We ran DD-PBE0 on HSE06 geometries on Ti on C's site in C in Fd-3m (charge +1, spin 1/2, about C1 symmetry, nucleus: Ti with 12 C at 1.81 to 2.61 Å, part of the defect and with the most spin) and found that its net spin on the atom (in its Voronoi cell) is 0.192 electrons.
We ran HSE06-D3(BJ)//r2SCAN+rVV10 on the reaction O-Ti(OMe)3* + H2O → O-Ti(OH)(OMe)2* + MeOH (co-reactant's ligand exchange; following O-H* + Ti(OMe)4 → O-Ti(OMe)3* + MeOH; the grafted Ti is bonded to one O and one OH of the surface) on hydroxylated anatase TiO$_{2}$(001) (4.7 terminal OH nm⁻²) (1.28 nm² surface cell) (remark: r2SCAN+rVV10 missed its lab check on barriers; a higher saddle may lie on the way; the barrier may be largely the molecule's release from another site; the saddle covers only a later part of the step; the saddle covers only part of the step) and found that its reverse barrier (from the adsorbed products) is 0.02 eV.
We ran r2SCAN-D4//ωB97X-D3(BJ) on the gas-phase ligand exchange PtH2F4 + BH3 → PtH3F3 + BH2F (remark: not checked against measurements; a species has a lower, rearranged form; strong spin-orbit coupling is left out) and found that its reaction enthalpy at 298 K is 32.9 kJ/mol.
When Pca2₁ HfO$_{2}$ with 6.25% La on cation sites, compensated by vacancies on 1.56% of O sites (Hf$_{30}$La$_{2}$O$_{63}$ SQS (one configuration), (001) film strained biaxially by -2%, collective polarization reversal, o-t-o path) is calculated with HSE06 on r2SCAN+rVV10 geometries (remark: not checked against measurements; the tetragonal structure is distorted), the switching barrier is 69.3 meV per formula unit.
We ran HSE06 on r2SCAN+rVV10 geometries on Sn-alloyed polar Pca2₁ Hf$_{0.5}$Zr$_{0.5}$O$_{2}$ with Sn on 6.25% of cation sites (ε = 0% (biaxial), (001) film, Hf$_{15}$Zr$_{15}$Sn$_{2}$O$_{64}$ SQS supercell, uniform P reversal, spacer and polar layers trading places) (remark: not checked against measurements) and found that its switching barrier is 56.4 meV per formula unit.
We ran LAK on r2SCAN geometries on an H atom (neighbours Ga at 1.58 Å (which has 5 O), Ga at 2.08 Å (3 O); nearest O at 2.45 and 2.56 Å) at an O vacancy holding one H (charge -1; as H on metal; the missing O was bonded to 4 Ga; nearest metals Ga at 1.4 Å, Ga at 1.8 Å, Ga at 2.3 Å, Ga at 2.5 Å and Ga at 3.3 Å) in a-InGaO (In:Ga = 1:5) (remark: such values missed their lab check, which had only other elements; a learned potential made the glass; it may ionize in a larger cell; metals trap two of the electrons, and in HSE06 such forms are almost never as stable as charge +1) and found that its quadrupole coupling C_Q of ²H is 0.078 MHz and its field-gradient asymmetry η is 0.14.
When Ta on Ga's site in beta-Ga2O3 in C2/m (charge +1, spin 1/2, on the Ga site with 6 O at a mean 2.00 Å, about Cs symmetry, nucleus: Ga with 4 O at 1.83 to 1.85 Å, 3.34 Å from the atom with the most spin, mean of 2 alike) is calculated with DFT-HSE06 (remark: sensitive to the k-mesh; rough, as it's sensitive to the k-mesh; the isotropic part lacks core polarization), the isotropic ⁶⁹Ga hyperfine coupling a is 57.0 MHz and the axial ⁶⁹Ga hyperfine coupling b (A∥ = a + 2b) is 2.06 MHz.
We ran HSE06 ΔSCF on r2SCAN+rVV10 geometries on an F atom (bonded to Si; one of 2 alike) of intact adsorbed SiF4 on (001) facet of monoclinic-phase HfO$_{2}$, fluorinated to 7.6 bridging F per nm² (θ = 0.95 nm⁻²) (remark: its lab check passed, but had no case like this; one of several forms of this termination; the surface is metastable, as it has a lower form; at best metastable, as a reacted form is lower) and found that its core-level F 1s binding energy (from the vacuum level of the adsorbate-free surface, calibrated to one measured line) is 692.16 eV.
We ran DD-PBE0 on HSE06 geometries on C on N's site next to Si on B's site in h-BN in P63/mmc (at the measured lattice, charge +1, spin 1/2, about Cs symmetry, nucleus: B with 2 N at 1.43 to 1.44 Å and 1 C at 1.51 Å, 1.51 Å from the atom with the most spin, mean of 2 alike) and found that its isotropic ¹¹B hyperfine coupling a is -20.3 MHz, its axial ¹¹B hyperfine coupling b (A∥ = a + 2b) is 2.32 MHz, its quadrupole coupling eQVzz/h of ¹¹B is 4.08 MHz and its net spin on the atom (in its Voronoi cell) is 0.026 electrons.
When the reaction Hf-O + NH3 → Hf-NH2 + H-O of one molecule with one Hf-O bond in La$_{2}$Hf$_{2}$O$_{7}$ (amorphous) (attack on Hf with 6 O ligands, at one bond of length 2.03 Å selected for a low TS, leaving O attached to 1 Hf and 3 La at 87°, 95° and 96° relative to the bond) is calculated with PBE0-D3(BJ) on r2SCAN+rVV10 geometries (remark: barely checked against measurements; a learned potential made the glass; other bonds change too; probably about 0.2 eV too low, to judge by coupled cluster on molecules; the search is unsure in glasses with a metal; the attacked bond doesn't fully break; a higher saddle may lie on the way), the transition-state energy (relative to the free gas and the empty glass) is 0.60 eV.
We ran DD-PBE0 on HSE06 geometries on interstitial copper adjacent to a germanium atom occupying a silicon lattice site in alpha-quartz SiO$_{2}$ in P3$_{2}$21 (charge +2, spin 1/2, about C1 symmetry, nucleus: Cu with 4 O at 1.88 to 2.24 Å, part of the defect and with the most spin) (remark: transition-metal guests' couplings missed their lab check; the orbital term is left out, and may be large) and found that its axial ⁶³Cu hyperfine coupling b (A∥ = a + 2b) is 317 MHz.
When a hafnium atom occupying an indium lattice site in ordered In$_{0.5}$Al$_{0.5}$P in P-4m2 is calculated with DD-RSH-CAM (remark: a further charge may be stable; this method missed its lab check), the highest stable charge is 1 e and the lowest stable charge is 0.00 e.